Computed values

At the DFT-PBE level, BaFe2HfO6 in P4/mmm (using the BaAl2HfO6 cell parameters) shows an average nearest-neighbor distance of 2.021 angstrom and an average distance from the Fe site to its 6 nearest neighbors of 1.902 angstrom.

According to DFT-PBE, a nanosheet of MoS2 (uniaxially strained in-plane by +1%, normal to a shortest lattice vector) has an average nearest-neighbor distance of 2.412 angstrom, a vertical distance between the top and bottom atoms of 3.117 angstrom, a shortest S nearest-neighbour distance of 2.412 angstrom, a d_max from S to its first coordination shell of 2.421 angstrom and an in-plane transverse strain of -0.234 %.

According to DFT-PBE, NaMgAs in P4/nmm (uniaxially strained by +1.5% along [001], zero transverse strain) has an average nearest-neighbor distance of 2.823 angstrom, a shortest Na nearest-neighbour distance of 3.042 angstrom and a d_max from Na to its first coordination shell of 3.683 angstrom.

According to DFT-PBEsol, Cu4InGa3O8 in P-3m1 (+2.25% shear strain between [11-20] and [0001]) has an average nearest-neighbor distance of 1.886 angstrom, a shortest O nearest-neighbour distance of 1.831 angstrom and a d_max from O to its first coordination shell of 2.019 angstrom.

According to DFT (r2SCAN), Ti3Al in P63/mmc (+2.4% shear strain between [0001] and [1-100]) has an average nearest-neighbor distance of 2.805 angstrom, a shortest Ti nearest-neighbour distance of 2.804 angstrom and a d_max from Ti to its first coordination shell of 2.944 angstrom.

At the DFT-PBE level, In2Al3P2As3 in Cm (+2.4% uniaxial strain along [001], other dimensions held) shows an average nearest-neighbor distance of 2.469 angstrom, a shortest Al nearest-neighbour distance of 2.378 angstrom and a d_max from Al to its first coordination shell of 2.526 angstrom.

According to DFT-PBE, a nanosheet of TaSe2 has an average nearest-neighbor distance of 2.614 angstrom, a vertical distance between the top and bottom atoms of 3.354 angstrom, a lattice constant a of 3.473 angstrom and an average distance from the Ta site to its 6 nearest neighbors of 2.614 angstrom.

At the DFT-PBEsol level, a sheet of WMoTe4 (-2% biaxial strain in its plane) shows an average nearest-neighbor distance of 2.697 angstrom, a vertical distance between the top and bottom atoms of 3.675 angstrom, a shortest Te nearest-neighbour distance of 2.696 angstrom and a d_max from Te to its first coordination shell of 2.702 angstrom.

According to DFT (r2SCAN), ordered Mg0.5Cd0.5Ge0.5Si0.5O3 in R3 ((0001) in-plane biaxial strain of +3%, no out-of-plane cell relaxation) has an average nearest-neighbor distance of 1.907 angstrom, a shortest Mg nearest-neighbour distance of 2.091 angstrom and a d_max from Mg to its first coordination shell of 2.272 angstrom.

According to DFT-PBE, In4NPAs2 in Pm (+2.4% uniaxial strain along [010], other dimensions held) has an average nearest-neighbor distance of 2.432 angstrom, a shortest In nearest-neighbour distance of 2.214 angstrom and a d_max from In to its first coordination shell of 2.659 angstrom.

At the DFT (r2SCAN) level, Ag3CuAl8 in C222 (+1.6% biaxial strain in the (001) plane, other dimensions held) shows an average nearest-neighbor distance of 2.640 angstrom, a shortest Ag nearest-neighbour distance of 2.608 angstrom and a d_max from Ag to its first coordination shell of 2.838 angstrom.

According to DFT-PBEsol, SiO2 in Pna21 (uniaxially strained by +1.6% along [001], zero transverse strain) has an average nearest-neighbor distance of 1.618 angstrom, a shortest O nearest-neighbour distance of 1.618 angstrom and a d_max from O to its first coordination shell of 1.620 angstrom.

According to DFT-PBEsol, wurtzite MgO (using the ZnO cell parameters) has an average nearest-neighbor distance of 1.970 angstrom and an average distance from the Mg site to its 4 nearest neighbors of 1.975 angstrom.

According to DFT (r2SCAN), LuYAl2O6 in Imm2 (using the LaYAl2O6 cell parameters) has an average nearest-neighbor distance of 1.986 angstrom and an average distance from the Lu site to its 12 nearest neighbors of 2.671 angstrom.

At the DFT (LDA) level, orthorhombic MgSiN2 in Pna21 (+2.25% shear strain between [010] and [001]) shows an average nearest-neighbor distance of 1.816 angstrom, a shortest N nearest-neighbour distance of 1.724 angstrom and a d_max from N to its first coordination shell of 1.756 angstrom.

At the DFT-PBE level, Ti2PdSi3 in C222 (using the Ti2GeSi3 cell parameters) shows an average nearest-neighbor distance of 2.544 angstrom and an average distance from the Pd site to its 10 nearest neighbors of 2.722 angstrom.